Computed values

Within PBEsol+D3(BJ), BN (F-43m) is found to have a ⟨ε∞⟩ of 4.643. In the lab, BN (F-43m) shows an electronic permittivity of 4.46 (zincblende, 300 K).
Within RPBE, W substituting for Nb in TaNbC2 (Pmma) (1 in 8) (remark: doubtful: it includes the strain energy of another functional's geometry) is found to have an energy of substitution of 1.03 eV.
Phosphorus incorporated on the selenium sublattice (P_Se) (site 1 of 2) in trigonal Mg₂SSe (#156) (1 in 8) was studied in HSEsol, where its computed max. energy gap near EF equals 2.285 eV, its computed highest occupied to lowest unoccupied eigenvalue gap equals 0.000 eV and its maximum atom-resolved spin moment equals 0.322 μB.
Indium incorporated on the tin sublattice (In_Sn) (site 1 of 2) in monoclinic PdAuSn₈ (#5) (1 in 24) was studied in DFT-PBEsol, where its energy of substitution equals 0.02 eV.
Within DFT-PBE, rhombohedral GaAlNAs (#160) is found to have a near-Fermi-level density of states (DOS, window half-width ≈ 0.4 eV) of 0.155 states/eV per atom.
The (100) surface of Bi2O2Se (I4/mmm) (3.9 Å film) was studied in DFT-HSE06, where its ionization energy equals 5.53 eV. Measurements on Bi2O2Se (I4/mmm) find an ionisation energy of 5.1 eV (n-type, valence band level).
A (001) slab of galena (PbS) (14.7 Å film) was studied in DFT-PBE, where its E_vac − E_CBM equals 3.53 eV. In the lab, PbS (Fm-3m) shows an electron affinity of 4.6 eV (300 K).
A two-dimensional (2D) nanosheet of W₃S₅Se was studied in DFT-PBE (remark: doubtful), where its ionization energy equals 5.40 eV.
Within DFT-PBE, monoclinic ScTaO₄(010) (#15) (16.2 Å film) is found to have an average nearest-neighbor distance ⟨dNN⟩ of 1.941 angstrom, a film thickness t from the outermost nuclear positions of 15.56 angstrom and a minimum interatomic distance of 1.872 angstrom.
Within PBE+D3(BJ), chlorine incorporated on the selenium sublattice (Cl_Se) (site 2 of 6) in trigonal TaNbSSe₃ (#156) (1 in 18) is found to have an energy of substitution of -0.81 eV.
Cu substituting for Ru in FeSi-type RuSi (P213) (1 in 32) was studied in DFT-PBE, where its energy of substitution equals 1.13 eV.
A neutral vacancy on the hafnium sublattice (V_Hf) (next to 2 C and 4 N) in tetragonal Hf₅CN₄ (#87) (30-atom cell, from the pure elements) was studied in DFT (LDA) (remark: doubtful: it includes the strain energy of another functional's geometry), where its E_form equals 4.30 eV.
Ba2Sr2Hf3ZrO12 (P4mm) was studied in MACE-MPA-0+D3(BJ) (machine-learned potential), where its volume equals 14.4 Å³ per atom.
orthorhombic WGeSi (#42) was studied in DFT-r2SCAN, where its near-Fermi-level density of states (DOS, window half-width ≈ 0.2 eV) equals 0.112 states/eV per atom.
Within WC, tetragonal LiAlO₂(001) (#92) (9.4 Å film) is found to have a computed electronic band gap of 3.75 eV.
Within DFT-PBEsol, orthorhombic PtSi(001) (12.0 Å film) is found to have a work function Φ of 4.77 eV. As measured, PtSi (Pnma) has a work function of 4.97 eV.
orthorhombic TiGeO₄(010) (#65) (9.8 Å film) was studied in DFT-PBE, where its E_vac − E_CBM equals 6.72 eV.
orthorhombic Ni₄GeSi₃ (#25) was studied in DFT-r2SCAN, where its near-Fermi-level density of states (DOS, window half-width ≈ 0.4 eV) equals 0.278 states/eV per atom.
Within AM05, hexagonal HfZr(112̄0) (#187) (9.5 Å film) (remark: doubtful) is found to have a near-Fermi-level density of states (DOS, window half-width ≈ 0.2 eV) of 0.868 states/eV per atom.
N substituting for C in C (R-3m) (under +0.5% of biaxial strain in the (111) plane, 1 in 32) was studied in DFT-PBE (remark: doubtful: it includes the strain energy of another functional's geometry), where its energy of substitution equals 4.48 eV.
Within DFT (LDA), a two-dimensional (2D) nanosheet of SnSi₃H (with Cl for the outermost H) is found to have an E_vac − E_CBM of 5.20 eV.
rhombohedral Ti₃SnO₈ (#148) was studied in MACE-MPA-0 (machine-learned potential) (remark: doubtful: the cell and its end members may not have kept one structure), where its mixing energy relative to SnO₂ and TiO₂ in the Pa3̄ structure equals 9.590 meV per atom.
A two-dimensional (2D) nanosheet of rhombohedral GeBi₂Te₄ (#166) (2 layers) was studied in PW91, where its E_vac − E_CBM equals 3.67 eV.
A two-dimensional (2D) nanosheet of rhombohedral SnSb₂Te₄ (#166) (1 layer) was studied in rev-vdW-DF2, where its ionization energy equals 5.08 eV.
Within TPSS, ilmenite-type ZnTiO₃(0001) (#148) (9.4 Å film) (remark: doubtful: it includes the strain energy of another functional's geometry) is found to have a surface energy γ of 0.54 J/m2.
Within DFT (LDA), rutile VO₂(100) (#136) (9.1 Å film) is found to have a work function Φ of 5.98 eV. Experiment gives VO2 (P21/c) a work function of 4.81 eV.
Within PBE+D3, a two-dimensional (2D) nanosheet of trigonal SnSSe (#156) (1 layer) is found to have an E_form of -0.34 eV atom⁻¹.
TiO₂-II(100) (#60) (9.1 Å film) was studied in revTPSS, where its E_vac − E_CBM equals 5.24 eV. In experiments on TiO2 (phase not stated), the electron affinity is 4.1 eV.
Within DFT-PBE, orthorhombic SbVTe₄(100) (#31) (5.4 Å film) is found to have a work function Φ of 4.56 eV.
A (001)-cut slab of LiAg₂ (about 14 Å thick ({0001} on the underlying hexagonal axes), with Au for the outermost Ag) was studied in PBE+D3(BJ), where its near-Fermi-level density of states (DOS, window half-width ≈ 0.2 eV) equals 0.284 states/eV per atom.
A neutral vacancy on the silicon sublattice (V_Si) in tetragonal CoSi₂ (#139) (under -1.2% of biaxial strain in the (001) plane, 24-atom cell, Si-rich) was studied in SCAN (remark: doubtful: it includes the strain energy of another functional's geometry), where its E_form equals 2.75 eV.
Within DFT (LDA), a two-dimensional (2D) nanosheet of tetragonal Sr₂CuO₂I₂ (#139) (3 layers) is found to have a computed electronic band gap of 0.00 eV.